Calculated properties

[r2SCAN+rVV10 on rev-vdW-DF2 geometries] bare anatase TiO2(101), ordered monolayer of the thiol C6H5F9S (R-SH → RS* + H*, R = 1H,1H,2H,2H-perfluorohexyl, H* on a surface anion), 3.45 molecules per nm², 2 per cell (remark: not checked against measurements; protons moved, so the layer isn't quite the equation's product): reaction energy per molecule relative to the uncoated surface and gas-phase molecules (negative = favorable) = -1.38 eV
[r2SCAN+rVV10 on rev-vdW-DF2 geometries] bare monoclinic ZrO2(001), ordered monolayer of the carboxylic acid C11H5F17O2 (R-COOH → RCOO* + H*, R = 1H,1H,2H,2H-perfluorodecyl, H* on a surface anion), 1.86 molecules per nm², 1 per cell (remark: not checked against measurements; the surface may rebuild to a lower form; includes a rearrangement of the surface): reaction energy per molecule relative to the uncoated surface and gas-phase molecules (negative = favorable) = -3.72 eV
[BEEF-vdW on rev-vdW-DF2 geometries] pristine Rh(111), ordered monolayer of the phosphonic acid C12H11O3P (R-PO(OH)2 → RPO3H* + ½ H2, R = biphenyl-4-yl), 4.02 molecules per nm², 2 per cell (remark: not checked against measurements): reaction energy per molecule relative to the uncoated surface and gas-phase molecules (negative = favorable) = -1.60 eV, work function of the bare surface = 5.36 eV
[r2SCAN+rVV10 on rev-vdW-DF2 geometries] pristine Ta(110), ordered monolayer of the thiol C12H10S (R-SH → RS* + ½ H2, R = biphenyl-4-yl), 5.21 molecules per nm², 2 per cell (remark: not checked against measurements): reaction energy per molecule relative to the uncoated surface and gas-phase molecules (negative = favorable) = -3.46 eV, work function of the bare surface = 5.02 eV
[rev-vdW-DF2] fully H-terminated diamond (111), i.e. one H atop each top-layer C, ordered monolayer of the alkene C20H40 (C-H* + R-CH=CH2 → C-CH2CH2R*, R = octadecyl), 5.21 molecules per nm², 2 per cell (remark: not checked against measurements): reaction energy per molecule relative to the uncoated surface and gas-phase molecules (negative = favorable) = -1.82 eV, ΔE_rxn per unit area (vs uncoated surface + gas, negative if exothermic) = -9.5 eV/nm²
[rev-vdW-DF2] bare WC(0001), ending in W, ordered monolayer of the phosphonic acid C8H19O3P (R-PO(OH)2 → RPO3H* + ½ H2, R = octyl), 4.55 molecules per nm², 1 per cell (remark: not checked against measurements): reaction energy per molecule relative to the uncoated surface and gas-phase molecules (negative = favorable) = -3.51 eV, ΔE_rxn per unit area (vs uncoated surface + gas, negative if exothermic) = -16.0 eV/nm², work function of the bare surface = 5.12 eV
[r2SCAN+rVV10 on rev-vdW-DF2 geometries] bare Pt(111), ordered monolayer of the sulfonic acid C18H38O3S (R-SO3H → RSO3* + ½ H2, R = octadecyl), 4.28 molecules per nm², 2 per cell (remark: not checked against measurements; includes a rearrangement of the surface): reaction energy per molecule relative to the uncoated surface and gas-phase molecules (negative = favorable) = -2.26 eV
[BEEF-vdW on rev-vdW-DF2 geometries] clean RuO2(110) surface, ordered monolayer of the alcohol C4H10O (R-OH → RO* + H*, R = butyl, H* on a surface anion), 5.1 molecules per nm², 2 per cell (remark: not checked against measurements; r2SCAN+rVV10's magnetism here may be an artefact; protons moved, so the layer isn't quite the equation's product; without spin, though the layer may be magnetic): reaction energy per molecule relative to the uncoated surface and gas-phase molecules (negative = favorable) = -1.23 eV
[BEEF-vdW on rev-vdW-DF2 geometries] pristine Re(0001), ordered monolayer of the phosphonic acid C8H19O3P (R-PO(OH)2 → RPO3H* + ½ H2, R = octyl), 5.08 molecules per nm², 1 per cell (remark: not checked against measurements): reaction energy per molecule relative to the uncoated surface and gas-phase molecules (negative = favorable) = -2.05 eV, work function of the bare surface = 5.23 eV
[BEEF-vdW on rev-vdW-DF2 geometries] bare Ti(0001), ordered monolayer of the thiol C4H10S (R-SH → RS* + ½ H2, R = butyl), 4.49 molecules per nm², 1 per cell (remark: not checked against measurements; r2SCAN+rVV10's magnetism here may be an artefact; without spin, though the layer may be magnetic): reaction energy per molecule relative to the uncoated surface and gas-phase molecules (negative = favorable) = -2.64 eV
[optB88-vdW on rev-vdW-DF2 geometries] pristine Au(111), ordered monolayer of the sulfonic acid C6H6O3S (R-SO3H → RSO3* + ½ H2, R = phenyl), 3.92 molecules per nm², 2 per cell (remark: not checked against measurements; without the herringbone reconstruction): reaction energy per molecule relative to the uncoated surface and gas-phase molecules (negative = favorable) = -0.61 eV
[rev-vdW-DF2] bare tetragonal SrTiO3(001), SrO-ended, ordered monolayer of the sulfonic acid C18H38O3S (R-SO3H → RSO3* + H*, R = octadecyl, H* on a surface anion), 2.2 molecules per nm², 2 per cell (remark: not checked against measurements): reaction energy per molecule relative to the uncoated surface and gas-phase molecules (negative = favorable) = -4.31 eV, ΔE_rxn per unit area (vs uncoated surface + gas, negative if exothermic) = -9.5 eV/nm²
[BEEF-vdW on rev-vdW-DF2 geometries] clean ZrN(100) surface, ordered monolayer of the thiol C12H26S (R-SH → RS* + ½ H2, R = dodecyl), 3.18 molecules per nm², 1 per cell (remark: not checked against measurements): reaction energy per molecule relative to the uncoated surface and gas-phase molecules (negative = favorable) = -2.34 eV, work function of the bare surface = 2.71 eV
[optB88-vdW on rev-vdW-DF2 geometries] bare NiAl(110), ordered monolayer of the phosphonic acid C11H25O3P (R-PO(OH)2 → RPO3H* + ½ H2, R = undecyl), 3.46 molecules per nm², 2 per cell (remark: not checked against measurements): reaction energy per molecule relative to the uncoated surface and gas-phase molecules (negative = favorable) = -3.59 eV
[BEEF-vdW on rev-vdW-DF2 geometries] pristine (110) surface of rutile SnO2, ordered monolayer of the amine C8H19N (R-NH2 → RNH2*, R = octyl), 2.33 molecules per nm², 1 per cell (remark: not checked against measurements; sensitive to the slab's thickness): reaction energy per molecule relative to the uncoated surface and gas-phase molecules (negative = favorable) = -2.03 eV
[r2SCAN+rVV10 on rev-vdW-DF2 geometries] pristine Ir(111), ordered monolayer of the thiol C11H24S (R-SH → RS* + ½ H2, R = undecyl), 5.24 molecules per nm², 1 per cell (remark: not checked against measurements; a thicker slab probably binds a little more strongly): reaction energy per molecule relative to the uncoated surface and gas-phase molecules (negative = favorable) = -2.55 eV
[BEEF-vdW on rev-vdW-DF2 geometries] clean GaN(10-10) surface, ordered monolayer of the carboxylic acid C12H24O2 (R-COOH → RCOO* + H*, R = undecyl, H* on a surface anion), 3.04 molecules per nm², 1 per cell (remark: not checked against measurements): reaction energy per molecule relative to the uncoated surface and gas-phase molecules (negative = favorable) = -3.92 eV
[BEEF-vdW on rev-vdW-DF2 geometries] bare (1-102) surface of α-Al2O3, ordered monolayer of the amine C6H7N (R-NH2 → RNH2*, R = phenyl), 4.11 molecules per nm², 2 per cell (remark: not checked against measurements): reaction energy per molecule relative to the uncoated surface and gas-phase molecules (negative = favorable) = -1.41 eV
[rev-vdW-DF2] pristine Cu(100), ordered monolayer of the carboxylic acid C7H5F9O2 (R-COOH → RCOO* + ½ H2, R = 1H,1H,2H,2H-perfluorohexyl), 2.25 molecules per nm², 1 per cell (remark: not checked against measurements): reaction energy per molecule relative to the uncoated surface and gas-phase molecules (negative = favorable) = -1.30 eV, ΔE_rxn per unit area (vs uncoated surface + gas, negative if exothermic) = -2.9 eV/nm², work function of the bare surface = 4.81 eV
[r2SCAN+rVV10 on rev-vdW-DF2 geometries] bare wurtzite ZnO(10-10), ordered monolayer of the sulfonic acid C8H18O3S (R-SO3H → RSO3* + H*, R = octyl, H* on a surface anion), 2.39 molecules per nm², 2 per cell (remark: not checked against measurements): reaction energy per molecule relative to the uncoated surface and gas-phase molecules (negative = favorable) = -3.50 eV
[r2SCAN+rVV10 on rev-vdW-DF2 geometries] pristine Co(0001), ordered monolayer of the thiol C11H25NS (R-SH → RS* + ½ H2, R = 11-aminoundecyl), 4.76 molecules per nm², 1 per cell (remark: not checked against measurements): reaction energy per molecule relative to the uncoated surface and gas-phase molecules (negative = favorable) = -2.69 eV, work function of the bare surface = 5.09 eV
[r2SCAN+rVV10 on rev-vdW-DF2 geometries] (0001) face of α-quartz (SiO2) carrying 9.7 geminal silanol groups per square nanometre, ordered monolayer of the aminosilane C22H49NSi (O-H* + R-SiMe2(NMe2) → O-SiMe2R* + HNMe2, R = octadecyl), 3.25 molecules per nm², 2 per cell (remark: not checked against measurements): reaction energy per molecule relative to the uncoated surface and gas-phase molecules (negative = favorable) = -1.60 eV
[r2SCAN+rVV10 on rev-vdW-DF2 geometries] pristine Mo(110), ordered monolayer of the sulfonic acid C6H6O3S (R-SO3H → RSO3* + ½ H2, R = phenyl), 3.58 molecules per nm², 1 per cell (remark: not checked against measurements): reaction energy per molecule relative to the uncoated surface and gas-phase molecules (negative = favorable) = -2.97 eV, work function of the bare surface = 4.76 eV
[BEEF-vdW on rev-vdW-DF2 geometries] bare Ag(111), ordered monolayer of the sulfonic acid C4H10O3S (R-SO3H → RSO3* + ½ H2, R = butyl), 3.47 molecules per nm², 1 per cell (remark: not checked against measurements): reaction energy per molecule relative to the uncoated surface and gas-phase molecules (negative = favorable) = -0.62 eV, work function of the bare surface = 4.68 eV
[BEEF-vdW on rev-vdW-DF2 geometries] bare Ni(111), ordered monolayer of the phosphonic acid C6H7O3P (R-PO(OH)2 → RPO3H* + ½ H2, R = phenyl), 3.21 molecules per nm², 1 per cell (remark: not checked against measurements): reaction energy per molecule relative to the uncoated surface and gas-phase molecules (negative = favorable) = -1.14 eV, work function of the bare surface = 5.28 eV
[r2SCAN+rVV10 on rev-vdW-DF2 geometries] bare CoSi2(111), ending in a Si-Co-Si trilayer, ordered monolayer of the phosphonic acid C12H27O3P (R-PO(OH)2 → RPO3H* + ½ H2, R = dodecyl), 4.1 molecules per nm², 2 per cell (remark: not checked against measurements; a proton has passed between the heads, so the equation gives their average form; includes a rearrangement of the surface): reaction energy per molecule relative to the uncoated surface and gas-phase molecules (negative = favorable) = -3.35 eV
[optB88-vdW on rev-vdW-DF2 geometries] clean AlN(10-10) surface, ordered monolayer of the carboxylic acid C9H18O2 (R-COOH → RCOO* + H*, R = octyl, H* on a surface anion), 4.32 molecules per nm², 2 per cell (remark: not checked against measurements): reaction energy per molecule relative to the uncoated surface and gas-phase molecules (negative = favorable) = -4.94 eV
[rev-vdW-DF2] clean β-Mo2N(001) slab, ordered monolayer of the carboxylic acid C5H10O2 (R-COOH → RCOO* + ½ H2, R = butyl), 3.69 molecules per nm², 2 per cell (remark: not checked against measurements; r2SCAN+rVV10's magnetism here may be an artefact; the uncoated surface has a lower, rebuilt form): reaction energy per molecule relative to the uncoated surface and gas-phase molecules (negative = favorable) = -2.72 eV, ΔE_rxn per unit area (vs uncoated surface + gas, negative if exothermic) = -10.1 eV/nm²
[BEEF-vdW on rev-vdW-DF2 geometries] bare TiN(100), ordered monolayer of the carboxylic acid C8H8O2 (R-COOH → RCOO* + ½ H2, R = benzyl), 3.74 molecules per nm², 1 per cell (remark: not checked against measurements): reaction energy per molecule relative to the uncoated surface and gas-phase molecules (negative = favorable) = -2.33 eV, work function of the bare surface = 3.15 eV
[BEEF-vdW on rev-vdW-DF2 geometries] pristine Al(111), ordered monolayer of the sulfonic acid C18H38O3S (R-SO3H → RSO3* + ½ H2, R = octadecyl), 3.63 molecules per nm², 1 per cell (remark: not checked against measurements; a thicker slab binds a little more weakly): reaction energy per molecule relative to the uncoated surface and gas-phase molecules (negative = favorable) = -3.28 eV
[rev-vdW-DF2] 4H-SiC(0001) with one OH on every top-layer Si atom, ordered monolayer of the aminosilane C14H16F17NSi (O-H* + R-SiMe2(NMe2) → O-SiMe2R* + HNMe2, R = 1H,1H,2H,2H-perfluorodecyl), 3.05 molecules per nm², 1 per cell (remark: not checked against measurements; on the hexagonally stacked one of this polytype's two terraces; the reference surface relaxed to a lower form): reaction energy per molecule relative to the uncoated surface and gas-phase molecules (negative = favorable) = -0.76 eV, ΔE_rxn per unit area (vs uncoated surface + gas, negative if exothermic) = -2.3 eV/nm²
[r2SCAN+rVV10 on rev-vdW-DF2 geometries] bare MgO(100), ordered monolayer of the phosphonic acid C12H27O3P (R-PO(OH)2 → RPO3H* + H*, R = dodecyl, H* on a surface anion), 3.79 molecules per nm², 1 per cell (remark: not checked against measurements): reaction energy per molecule relative to the uncoated surface and gas-phase molecules (negative = favorable) = -3.42 eV